Calculated properties

r2SCAN run on Si at the fcc Cu Σ13 (431)[-111] symmetric tilt boundary, solute on the Cu site 1.2 Å away from the interface plane, boundary area of 0.98 nm² per solute atom (remark: this method missed its lab check) finished: segregation energy from a substitutional site in bulk Cu (negative if bound) = -0.19 eV